The band of the O-H stretch of OH bonded to two Hf (one mode per cell) at the reacting site after the step Hf-O-H* + HfCl4 → Hf-O-HfCl3* + HCl (earlier: HfCl4 binds at O-H and loses Cl as HCl, then H2O replaces the grafted group's Cl with OH, releasing HCl (three times)) on α-cristobalite SiO2(101) with 4.9 single silanols per nm² (1.6 nm² cell) was studied in PBEsol (remark: the product may have lower forms), where its bond length averaged over the stretching bonds equals 0.973 Å.
The band of the antisymmetric B-H stretch of BH2 bonded to Ge and Si (one mode per cell) at the reacting site after the step BH3(g) → BH2* + H* (at the two atoms of one dimer (bare Si and bare Ge)) on otherwise H-covered Si(001)-2×1 (2.4 nm² cell) was studied in r²SCAN+rVV10 (remark: the product may have lower forms), where its bond length averaged over the stretching bonds equals 1.204 Å and its longitudinal interatomic force constant (Cartesian IFC) of the bond equals 20.3 eV/Å².